Computed values

| Formula | Symmetry | Case | Theory | Electron affinity [eV] |
|---|---|---|---|---|
| In4NP2As | R3m | (11-20) surface, 10.1 Å film | RPBE | 4.27 |
| lead fluoride (PbF2) | P4_12_12 | (0 0 1)-oriented surface, 12.1 Å film | r2SCAN+D3(BJ) | 2.06 |